Calculated properties

Crystal  Space group  Case  Method  Remark  Result
initially clean W(110) after adsorption of 21.2 O atoms per nm²  -  0.85 nm² surface cell  RPBE//r2SCAN+rVV10  a rebuilt layer, which a real surface needn't reach; r2SCAN+rVV10 missed its lab check on level shifts; this coverage is unstable against its neighbours, or a lower structure was missed  φ 5.83 eV; modification-induced work function change, ΔΦ 1.19 eV
vacancy-compensated Ba-doped Pca2₁ HfO₂, Ba on 3.12% of cation sites and vacancies on 1.56% of O sites  -  (001) film, -2% biaxial strain, Hf₃₁BaO₆₃ SQS cell, single domain, axis 1 = long axis, axis 3 ∥ P (fluorite reference)  DFT (LDA)  not checked against measurements  piezoelectric coefficient e33 -1.06 C/m2; piezoelectric coefficient e31 -0.76 C/m2; piezoelectric coefficient e32 -1.60 C/m2; piezoelectric coefficient e15 0.00 C/m2; piezoelectric coefficient e24 0.74 C/m2
polar orthorhombic (Pca21) ZrO₂ with Ti on 6.25% of the cation sites  -  ε = +1% (biaxial), (111) film, Zr₃₀Ti₂O₆₄ SQS supercell, uniform P reversal, spacer and polar layers trading places  HSE06 on r2SCAN+rVV10 geometries  -  calculated band-gap energy (at the transition state) 4.94 eV
clean Al(111)  -  Cl atom (in Cl3Si; bonded to Si; one of 2 alike) of reacted SiCl4 (split into Cl3Si (on Al) and Cl (on Al)), adsorbate coverage of 0.91 per nm²  RPBE ΔSCF on r2SCAN+rVV10 geometries  not checked against measurements; other products may be lower  Cl 2p3/2 BE shift (after adding the work function of the surface without adsorbates, reference: Cl attached to Si in SiCl₄ vapor) -3.32 eV
one Rh atom on defect-free freestanding single-layer 1T-SnS₂  -  -  HSE06+rVV10 on r2SCAN+rVV10 geometries  the same calculation in r2SCAN+rVV10 missed its lab check  E_ads at the most favorable site, referenced to the isolated atom, positive for binding 4.19 eV; E_TS (through-sheet penetration, free atom = 0) -2.18 eV
bare m-HfO₂(1̄11) surface  -  one impact of a neutral 50 eV Ar atom, incident along the normal, on a line that passes 0.80 Å from O 1.2 Å below the top and 1.59 Å from Hf 1.2 Å below the top, slab at 0 K  r2SCAN+rVV10 on r2SCAN geometries  not checked against measurements; one trajectory, not a mean  lasting energy change (of the relaxed slab holding the Ar and whatever left it, at rest, over the untouched slab and the free projectile) 4.92 eV
one W atom on free-standing pristine hexagonal bilayer SiO2  -  -  RPBE on r2SCAN+rVV10 geometries  the same calculation in r2SCAN+rVV10 missed its lab check; the top is a crossing of two electronic states  E_TS (through-sheet penetration, free atom = 0) 2.06 eV
neutral V atom interacting with a neutral As atom in vacuum  -  lowest-energy state found, with respect to the isolated atoms  scalar-relativistic ωB97M-V  not checked against measurements  V(r = 2 Å) -1.467 eV
thermal ALD of NbSi2 on Si-terminated NbSi2(10-12) from NbI5, then SiCl4, then H2  -  doses: 10 Pa for 2 s then 100 Pa for 10 s then 100 Pa for 10 s, with 5 s purges  a mean-field microkinetic model on r2SCAN+rVV10//rev-vdW-DF2 (worse than guessing on published processes)  this model missed its lab check; saturation is unsure, as dense layers rebuild the surface; etching; that may be false, as this functional puts deposition too far uphill  net per-cycle Nb growth at 200 °C -1.1 atoms/nm²; net per-cycle Si growth at 200 °C -2.2 atoms/nm²
amorphous InGaZnO_x (In/Ga/Zn molar ratio 1/2/1)  -  Zn atom (neighbours O at 1.92, 2.01, 2.05 and 2.14 Å; nearest metal Ga at 2.82 Å; 1.84 Å from the defect) at an O vacancy (charge +1; the missing O was bonded to 1 In and 2 Zn; nearest metals Zn at 1.8 Å, In at 1.8 Å, Zn at 1.9 Å, Ga at 3.5 Å and Ga at 3.7 Å)  LAK on r2SCAN geometries  not checked against measurements; a learned potential made the glass; the isotropic part lacks core polarization; this form is never the stable one in HSE06  Fermi contact term a_iso for ⁶⁷Zn 43.8 MHz; ⁶⁷Zn hyperfine coupling A_xx (smallest-magnitude principal value) 38.9 MHz; principal ⁶⁷Zn HFCC (middle in magnitude) 41.5 MHz; largest-magnitude ⁶⁷Zn A-tensor principal component 51.1 MHz
one Ag atom on free-standing monolayer 1H-WS2 with a vacancy of one W and all its six S neighbours  -  where it lands  r2SCAN+rVV10  -  Q_B(Ag) -0.23 e; Hirshfeld spin population of Ag, N↑ − N↓ 0.15 μ_B; total magnetisation 5 μ_B; nearest-neighbor Ag–W distance 3.04 Å
aqueous cleavage of the Si-O bond of Si(OH)3-OPO(OH)2 (a cluster model of phosphosilicate glass) by HF with H3O⁺  -  with 3 extra water molecules treated explicitly, 1 mol L⁻¹ preassembled etchant, via an associative pathway  PBE0-D3(BJ)/SMD//B3LYP-D4  this method missed its lab check  complexation free energy at 25 °C (reactant complex minus separated reactants) -3.9 kJ mol⁻¹; ΔG_TS1 vs. isolated reactants (Si–F bond making plus 2 H transfers, T = 25 °C) 29.6 kJ mol⁻¹; Gibbs free energy of the first intermediate (adduct) relative to the separated reactants at 25 °C -16.9 kJ mol⁻¹; ΔG of TS2 vs. separated reactants (H transfer, 25 °C) -7.5 kJ mol⁻¹; G(INT2, adduct) − G(separated reactants) at 25 °C -13.0 kJ mol⁻¹; ΔG(separated reactants → Si-O cleavage TS3) at 25 °C -0.8 kJ mol⁻¹
hydroxylated α-Al₂O₃(0001) termination with 15.3 μ-OH/nm²  -  surface O atom (bonded to H and Al, and to B of the adsorbate; donating 2 H bonds to O; 0.5 Å above the adsorbate-free surface's top heavy atom) beside intact adsorbed BCl3, adsorbate coverage of 0.73 per nm²  HSE06 ΔSCF on r2SCAN+rVV10 geometries  its lab check passed, but had no case like this; a bond of the surface opens  O 1s binding energy (referenced to the vacuum level of the adsorbate-free surface, calibrated to one measured line) 536.93 eV; O 1s BE shift from the substrate signal 2.78 eV
decomposition of chemisorbed or physisorbed CH₂ to surface-bound CH and H on Al/Rh-terminated RhAl(110)  -  -  harmonic transition-state theory on optB88-vdW//rev-vdW-DF2  the same calculation in rev-vdW-DF2 missed its lab check on barriers  200 °C forward rate constant, log10(k/s⁻¹) 7.2; 300 °C forward rate constant, log10(k/s⁻¹) 8.2; 400 °C forward rate constant, log10(k/s⁻¹) 9.0; log10 of the reverse rate constant in s⁻¹ at 300 °C, per site at unit coverages 7.0
gaseous ZnMe(CH2SiMe3)  -  name: methyl(trimethylsilylmethyl)zinc  binary-encounter-Bethe (BEB) theory on Hartree-Fock orbitals with an ωB97M-V threshold  not checked against measurements  total electron-impact ionization cross section at the peak 20.5 Å²; incident electron energy at maximum ionization cross section 72 eV
bare Pt(111)  -  reaction Ru(chd)(CO)3 → C9H7O3Ru* + H* (by C-H scission; Ru(chd)(CO)3 = tricarbonyl(1,3-cyclohexadiene)ruthenium), 1.07 nm² cell  rev-vdW-DF2//r2SCAN+rVV10  r2SCAN+rVV10 missed its lab check on barriers; its electronic state is in doubt  TS energy relative to separated reactants -1.89 eV
In2O3 (Ia-3) with Nb on 6.25% of the In sites (1.9×10²¹ cm⁻³)  -  periodic array of neutral dopants, site beside 6 O, at the undoped r2SCAN lattice, site symmetry 2, no spin-orbit coupling  TASK on r2SCAN geometries  not checked against measurements; another form is close in energy, and other methods may prefer it  Nb character at the bottom of the conduction band 1.0 %; conduction-band-edge spin splitting ΔE_c (minority − majority) 0.048 eV
initially bare CoSi2(111), ending in a Si-Co-Si trilayer, after adsorbing 12.8 F per nm²  -  removal of one surface atom as SiF4(g), 1.10 nm² surface cell  r2SCAN+rVV10  not checked against measurements; a rebuilt layer, which a real surface needn't reach; an upper bound  removal energy at the easiest site found, with any ligands taken from the surface 0.70 eV
a single Mn adatom on θ-TaN(0001), with a full layer of NH in the places of the next N  -  -  rev-vdW-DF2  the same calculation in r2SCAN+rVV10 missed its lab check on metal adatoms; an idealized termination  adatom binding energy relative to the free atom (negative = bound) -2.465 eV
low-density non-crystalline InGaZnO₄ (mass density 5.24 g/cm³)  -  O atom (neighbours Ga at 1.87 Å (which has 4 O), Zn at 1.88 Å (4 O), In at 2.07 Å (3 O); 3.45 Å from the defect) at an O vacancy holding one H (charge 0; as H on metal; the missing O was bonded to 2 Ga and 2 Zn; nearest metals Ga at 1.7 Å, Zn at 2.5 Å, Ga at 2.9 Å, In at 3.3 Å and Zn at 3.5 Å)  HSE06 on r2SCAN geometries  a learned potential made the glass; this form is never the stable one in HSE06  site-projected s spin magnetisation (PAW sphere) 0.006 electrons; n_p↑ − n_p↓ within the atomic PAW sphere 0.048 electrons
P21/c HfO₂ with 6.25% of the cations replaced by Al, charge-balanced by O vacancies at 1.56% site concentration  -  Hf₃₀Al₂O₆₃ SQS supercell, one configuration, matched to the polar phase's (001) plane at 0% biaxial strain, own lowest-energy orientation  r2SCAN+rVV10  -  ρ 9.847 g/cm^3; effective frequency of the polar phonons 345 cm-1
amorphous InGaZnO_x (In/Ga/Zn molar ratio 10/1/1)  -  O atom (bonded to 4 In; 2.52 Å from the defect) at interstitial H (charge +1; as a hydroxyl; nearest metals In at 2.5 Å, In at 2.7 Å, Zn at 2.7 Å, In at 2.9 Å and In at 3.1 Å)  LAK on r2SCAN geometries  such values missed their lab check; a learned potential made the glass  ¹⁷O quadrupole coupling constant (C_Q) 1.54 MHz
second intermediate in the aqueous cleavage of the Ge-H bond of GeH3-H by OH⁻  -  3 further explicit waters, etchant at 1 mol/L, associative path; at this point: with the bond broken and a new group on the center  B3LYP-D4/C-PCM  -  length of the Ge–H bond to the leaving group 3.570 Å; internuclear separation R(Ge–O) of the new bond 1.817 Å; bond angle between the newly attached and departing groups 40 °
triclinic Ge₄Se₃S  P1̄  Hf replacing Ge (Hf_{Ge}), ordered alloy, 2i site coordinated by 1 S and 2 Se, mean distance 2.53 Å  DFT-HSE06  a lower state may be missing; a less sure level  ZPL energy for hole capture by the +1 charge state 0.77 eV; reorganisation energy λ for hole capture by a centre of charge +1 0.20 eV; average phonon energy ⟨ħω⟩ for hole trapping at a defect of charge +1 26 meV; classical hole capture barrier (q = +1) 0.40 eV; peak photon energy emitted if hole capture by the +1 charge state is radiative 0.57 eV; luminescence band width at 300 K for capture of a hole by the defect with charge +1 0.25 eV
Si-I  -  Cu on a lattice site (Cu_{Si}), overall spin moment 0 μB when the defect charge is -1, 1 μB when it is -2  HISS + one-dimensional multiphonon theory with HSE06 coupling  the spin is unsure; a lower electronic state was found; the carrier changes its orbital on the way; such values missed their lab check badly, and real capture can be far faster  direct multiphonon electron capture cross-section at 300 K, charge state -1 9.6e-18 cm²
formation of trigonal-bipyramidal [Mg(NH₃)(OH)(H₂O)₃]⁺(aq) from octahedral [Mg(NH₃)(OH)(H₂O)₄]⁺(aq) (both singlets)  -  balanced with H2O(l)  r2SCAN-D4/SMD//B3LYP-D4 with no outer waters  not checked against measurements  standard Gibbs energy change at 25 °C 10.6 kJ mol⁻¹
gaseous SnH2(iPr)  -  name: dihydrido(isopropyl)tin  binary-encounter-Bethe (BEB) theory on Hartree-Fock orbitals with an ωB97M-V threshold  not checked against measurements  total electron-impact ionization cross section at 50 eV 12.9 Å²; total electron-impact ionization cross section at 70 eV 13.2 Å²; total electron-impact ionization cross section at 100 eV 12.5 Å²; total electron-impact ionization cross section at 200 eV 9.46 Å²; total electron-impact ionization cross section at 500 eV 5.37 Å²; total electron-impact ionization cross section at 1000 eV 3.21 Å²
5-layer stack of WSe2 in AbA CaC BcB CaC AcA stacking  -  stacking listed bottom to top, anions in uppercase  HSE06 on r2SCAN+rVV10 geometries  not checked against measurements  atom-averaged electrostatic potential of layer 2 minus that of layer 1 (counting from the bottom) 51.9 mV; atom-averaged electrostatic potential of layer 3 minus that of layer 2 (counting from the bottom) 45.1 mV; atom-averaged electrostatic potential of layer 4 minus that of layer 3 (counting from the bottom) -44.5 mV; atom-averaged electrostatic potential of layer 5 minus that of layer 4 (counting from the bottom) -8.1 mV
fluorinated m-ZrO₂(1̄11), F areal density 18.0 × 10¹⁴ cm⁻²  -  ligand transfer F* + SiHCl(CH3)2 → Cl* + SiHF(CH3)2, which hands Cl to a top Zr atom (originally bonded to 5 F and 3 O), 1.33 nm² surface cell  HSE06-D3(BJ)//r2SCAN+rVV10  r2SCAN+rVV10 missed its lab check on barriers; a lower path may exist; includes a rearrangement after desorption; the starting site has a lower form; the surface is metastable, as it has a lower form  E_a,overall (largest rise from any state to a later one, incl. desorption) 1.63 eV
wurtzite GaN  P6₃mc  N self-interstitial (Nᵢ), charge 0, Cs symmetry, local vibrational mode: the 2nd highest of 4, mostly of atoms other than the defect's N  HSE06 at r2SCAN's lattice  -  harmonic wavenumber ν̃ 791 cm-1
vacancy-compensated Cd-doped Pca2₁ ZrO₂, Cd on 3.12% of cation sites and vacancies on 1.56% of O sites  -  unstressed, disorder represented by a single Zr₃₁CdO₆₃ quasirandom cell  DFT (LDA)  not checked against measurements  bulk modulus K (VRH) 219 GPa; G_VRH 102 GPa
P21/c HfO₂ with 9.38% of the cations replaced by Pb, charge-balanced by O vacancies at 4.69% site concentration  -  unstressed, disorder represented by a single Hf₂₉Pb₃O₆₁ quasirandom cell  DFT (LDA)  -  average clamped static dielectric constant 19.6; smallest principal component of the clamped static dielectric tensor 16.7; intermediate principal value of the clamped static dielectric tensor 20.7; ε_max^S (static, largest principal value) 21.4